β-Zr (Im-3m) by MS-B86bl → density of states within about 0.2 eV of the Fermi energy 1.795 states/eV per atom, mean magnitude of the group velocity on the Fermi surface 4.162 10⁵ m/s